Compound, Case, Functional, Remark, Result
Si0.5Ge0.5(100)-(2×1) with its dimer atoms each bearing one Cl, "etch step (*Si)SiCl3 + *Ge-Cl → *Si-*Ge + SiCl4(g) (SiCl4 leaving, with a neighbour's Cl; once the site has reacted with 2 Cl2), 1.22 nm² surface cell", HSE06-D3(BJ)//r²SCAN+rVV10, r2SCAN+rVV10 missed its lab check on barriers; includes the strain of a crowded layer; one random arrangement of the alloy, activation barrier 0.53 eV
OH-terminated amorphous HfO2 (6.7 OH nm⁻²), "reaction C4H4N* + H2O → pyrrole + OH* at a full inhibitor layer of pyrrole (bound by pyrrole + OH* → C4H4N* + H2O; 3.3 per nm²), 1.19 nm² supercell", ωB97M-V//r²SCAN+rVV10, r2SCAN+rVV10 missed its lab check on layers' densities and losses; a higher saddle may lie on the way; one patch of a glass that a learned potential made, activation barrier (from the adsorbed state) 0.85 eV; transition-state energy (relative to the separated reactants) -0.25 eV
"alpha-cristobalite SiO2 (101) surface, single silanol coverage 4.9 /nm²", "reaction O-AlMe2* → O-Al(CH2)* + CH4 (hydrogen transfer between ligands; following O-H* + AlMe3 → O-AlMe2* + CH4; the grafted Al is bonded to one O and one OH of the surface), 1.63 nm² surface cell", HSE06-D3(BJ)//r²SCAN+rVV10, not checked against measurements; a lower path may exist, activation barrier 3.18 eV
β-Si3N4(0001) with 6.0 × 10¹⁴ NH2/cm² and 6.0 × 10¹⁴ NH/cm², "etch step (*N)2(*NH)SiF + H2S(g) → (*N)2SiF(SH)···*NH2 (H2S adding across the Si-N back bond (to *NH)), 1.50 nm² surface cell", rev-vdW-DF2//r²SCAN+rVV10, r2SCAN+rVV10 missed its lab check on barriers, activation barrier (from the adsorbed state) 1.30 eV; transition-state energy (relative to the separated reactants) 1.02 eV; reverse barrier (from an intermediate) 0.69 eV; overall barrier (largest rise from any state to a later one) 1.30 eV
Si(110) surface with every top-layer Si atom singly H-terminated, "reaction Si-H* + HfCl4 → Si-HfCl3* + HCl (ligand exchange on a hydrogen-ended surface), 1.25 nm² surface cell", ωB97M-V//r²SCAN+rVV10, not checked against measurements, "activation barrier (from the adsorbed state) 2.21 eV; transition-state energy (relative to the separated reactants) 1.75 eV; reverse barrier (from the adsorbed products) 0.38 eV; overall barrier (largest rise from any state to a later one, desorption included) 2.21 eV"
bare TiN(100) surface, "reaction C6H6N* + H2 → aniline + H* at a full inhibitor layer of aniline (bound by aniline → C6H6N* + ½ H2; 4.5 per nm²), 1.78 nm² supercell", optB88-vdW//r²SCAN+rVV10, r2SCAN+rVV10 missed its lab check on layers' densities and losses, activation barrier (from the adsorbed state) 0.55 eV; transition-state energy (relative to the separated reactants) 0.35 eV; reaction energy (from the separated reactants to the adsorbed products) 0.09 eV; reaction energy (from the separated reactants to the separated products) 1.86 eV; desorption energy of the gaseous product 1.77 eV
bare MgO(100), "etch step *OH + *OH → *O + H2O(g) (H2O forming from OH and a neighbouring OH; once the site has reacted with 2 HBr), 1.41 nm² cell", RPBE//r²SCAN+rVV10, not checked against measurements; a higher saddle may lie on the way; the initial surface may have a lower form; the saddle covers only a later part of the step, "activation barrier 1.39 eV; overall barrier (largest rise from any state to a later one, desorption included) 1.39 eV"
bare W(110), "reaction BH3 → BH2* + H* (dissociative adsorption), 1.13 nm² cell", RPBE//r²SCAN+rVV10, r2SCAN+rVV10 missed its lab check on barriers, activation barrier (from the adsorbed state) 0.32 eV; transition-state energy (relative to the separated reactants) -2.29 eV; reverse barrier 0.35 eV
clean Si(001)-2×1 with a single As atom at the nearest non-bonded equivalent surface site, "reaction SiH3CH3(g) → SiH2CH3* + H* (dissociative adsorption) at the two atoms of one dimer (bare Si and bare Si), 2.36 nm² surface cell", RPBE//r²SCAN+rVV10, r2SCAN+rVV10 missed its lab check on barriers, activation barrier (from the adsorbed state) 0.33 eV; transition-state energy (relative to the separated reactants) 0.30 eV; reverse barrier 2.03 eV
clean Mo(110) surface, "reaction C4H9S* → C4H9* + S* at a full inhibitor layer of butanethiol (bound by BuSH → C4H9S* + ½ H2; 5.9 per nm²), 1.54 nm² supercell", r²SCAN+rVV10, this method missed its lab check on layers' densities and losses; a structure isn't fully relaxed, activation barrier 0.89 eV
OH-terminated amorphous Al2O3 (7.2 OH nm⁻²), "reaction Hthd → thd* + H* (by O-H scission; Hthd = 2,2,6,6-tetramethyl-3,5-heptanedione (enol)), 2.22 nm² supercell", rev-vdW-DF2//r²SCAN+rVV10, r2SCAN+rVV10 missed its lab check on barriers; one patch of a glass that a learned potential made; the slab has a lower form, activation barrier (from the adsorbed state) 0.85 eV; transition-state energy (relative to the separated reactants) -0.42 eV
otherwise H-covered Ge(110), "reaction AsH2C(CH3)3(g) → AsHC(CH3)3* + H* (dissociative adsorption) at two bonded surface atoms (bare Ge and bare Ge), 1.36 nm² cell", r²SCAN+rVV10, this method missed its lab check on barriers, activation barrier (from the adsorbed state) 0.71 eV; transition-state energy (relative to the separated reactants) -0.38 eV; reverse barrier 1.26 eV
clean Al(111), "reaction Hf(NMe2)4 → Hf(NMe2)3* + NMe2* (dissociative adsorption), 1.10 nm² surface cell", r²SCAN+rVV10, this method missed its lab check on barriers; a higher saddle may lie on the way; a lower path may exist; crowded by its periodic images; the saddle covers only part of the step; the saddle may be that of another motion, activation barrier (from the adsorbed state) 0.80 eV; transition-state energy (relative to the separated reactants) -1.03 eV; reverse barrier 0.14 eV; overall barrier (largest rise from any state to a later one) 0.80 eV